Calculated properties

transition-state theory on HSE06-D3(BJ)//r2SCAN+rVV10 run on amorphous HfO2 with 6.7 OH/nm², reaction C7H5O2* + H* → PhCOOH at a full inhibitor layer of benzoic acid (bound by PhCOOH + OH* → C7H5O2* + H2O; 5.0 per nm²), 1.19 nm² cell (remark: r2SCAN+rVV10 missed its lab check on layers' densities and losses; one patch of a glass that a learned potential made) finished: kB T² d ln k_fwd/dT at 250 °C = 0.79 eV, log10 of the forward reaction rate constant in s⁻¹, T = 250 °C = 6.0, base-10 logarithm of the reverse rate coefficient in s⁻¹ at 250 °C = 11.8, Arrhenius desorption energy E_des of the gaseous product, T = 250 °C = 1.01 eV, log10(k_des/s⁻¹) of the gaseous product at 250 °C = 9.3
transition-state theory on optB88-vdW//r2SCAN+rVV10 run on TiN (100), bare, reaction C2H5S2* → C2H4 + HS* + S* at a full inhibitor layer of 1,2-ethanedithiol (bound by ethanedithiol → C2H5S2* + ½ H2; 3.4 per nm²), 1.78 nm² cell (remark: r2SCAN+rVV10 missed its lab check on layers' densities and losses; a structure isn't fully relaxed; the reference surface relaxed to a lower form; with estimated vibrations) finished: kB T² d ln k_fwd/dT at 250 °C = 1.50 eV, log10 of the forward reaction rate constant in s⁻¹, T = 250 °C = 0.2, log10 of the gross forward rate per site in s⁻¹ at 250 °C, not corrected for the reverse reaction = 0.2
transition-state theory on r2SCAN+rVV10 run on bare W(110), reaction C3H4F3S* → C3H4F3* + S* at a full inhibitor layer of CF3C2H4SH (bound by CF3C2H4SH → C3H4SF3* + ½ H2; 6.1 per nm²), 1.48 nm² cell (remark: this method missed its lab check on layers' densities and losses; the top and products are at different molecules of the layer; with estimated vibrations) finished: kB T² d ln k_fwd/dT at 250 °C = 0.48 eV, log10(A/s⁻¹) for the forward reaction at 250 °C = 13.0, log10 of the forward reaction rate constant in s⁻¹, T = 250 °C = 8.4, log10 of the gross forward rate per site in s⁻¹ at 250 °C, not corrected for the reverse reaction = 8.4
transition-state theory on HSE06-D3(BJ)//r2SCAN+rVV10 run on amorphous WO3 slab with a surface OH density of 4.1 per nm², modeling the native oxide on tungsten, reaction C4H10O3P* + H* → BuPO3H2 at a full inhibitor layer of butylphosphonic acid (bound by BuPO3H2 + OH* → PC4H10O3* + H2O; 1.4 per nm²), 1.46 nm² cell (remark: r2SCAN+rVV10 missed its lab check on layers' densities and losses; one patch of a glass that a learned potential made; the reference surface relaxed to a lower form) finished: kB T² d ln k_fwd/dT at 250 °C = 0.12 eV, log10 of the forward reaction rate constant in s⁻¹, T = 250 °C = 11.8, Arrhenius desorption energy E_des of the gaseous product, T = 250 °C = 2.42 eV, log10(k_des/s⁻¹) of the gaseous product at 250 °C = -2.2
transition-state theory on r2SCAN+rVV10 run on clean (111) surface of copper, reaction 2 PC8H18O3* → PC8H18O2* + PC8H17O3* + HO* at a full inhibitor layer of octylphosphonic acid (bound by OctPO3H2 → PC8H18O3* + ½ H2; 5.4 per nm²), 1.48 nm² cell (remark: this method missed its lab check on layers' densities and losses; a lower path may exist; other bonds change too; with estimated vibrations) finished: kB T² d ln k_fwd/dT at 250 °C = 2.59 eV, log10(A/s⁻¹) for the forward reaction at 250 °C = 13.4, log10 of the forward reaction rate constant in s⁻¹, T = 250 °C = -11.5, log10 of the gross forward rate per site in s⁻¹ at 250 °C, not corrected for the reverse reaction = -11.5
transition-state theory on r2SCAN+rVV10 run on disordered RuO2 layer on Ru(0001), with 3.8 OH per nm² (a model of ruthenium's native oxide), reaction C3H9OSi* + H* → C3H10OSi at a full inhibitor layer of (dimethylamino)trimethylsilane (bound by SiMe3(NMe2) + H* → SiC3H9* + C2H7N; 2.5 per nm²), 1.57 nm² cell (remark: this method missed its lab check on layers' densities and losses; its electronic state is in doubt; one patch of a glass that a learned potential made) finished: kB T² d ln k_fwd/dT at 250 °C = 0.62 eV, log10(A/s⁻¹) for the forward reaction at 250 °C = 13.3, log10 of the forward reaction rate constant in s⁻¹, T = 250 °C = 7.3, base-10 logarithm of the reverse rate coefficient in s⁻¹ at 250 °C = 9.9, Arrhenius desorption energy E_des of the gaseous product, T = 250 °C = 1.63 eV, log10(A_des / s⁻¹) for the gaseous product at 250 °C = 18.8
transition-state theory on optB88-vdW//r2SCAN+rVV10 run on clean (0001) surface of ruthenium, reaction C4H11OSi* → CH2* + C3H9OSi* at a full inhibitor layer of methoxytrimethylsilane (bound by SiMe3(OMe) → SiC4H11O* + ½ H2; 2.5 per nm²), 1.57 nm² cell (remark: r2SCAN+rVV10 missed its lab check on layers' densities and losses; an unconfirmed saddle; some of the layer's molecules broke further as it was packed; with estimated vibrations) finished: kB T² d ln k_fwd/dT at 250 °C = 0.27 eV, log10 of the forward reaction rate constant in s⁻¹, T = 250 °C = 10.9, log10 of the gross forward rate per site in s⁻¹ at 250 °C, not corrected for the reverse reaction = 10.9
transition-state theory on r2SCAN+rVV10 run on bare Mo(110), reaction C12H28NSi* → CH2* + C11H26NSi* at a full inhibitor layer of (dimethylamino)dimethyl(octyl)silane (bound by SiMe2(nOct)(NMe2) → SiC12H28N* + ½ H2; 2.6 per nm²), 1.54 nm² cell (remark: this method missed its lab check on layers' densities and losses; an unconfirmed saddle; with estimated vibrations) finished: kB T² d ln k_fwd/dT at 250 °C = 0.93 eV, log10(A/s⁻¹) for the forward reaction at 250 °C = 13.5, log10 of the forward reaction rate constant in s⁻¹, T = 250 °C = 4.5, log10 of the gross forward rate per site in s⁻¹ at 250 °C, not corrected for the reverse reaction = 4.5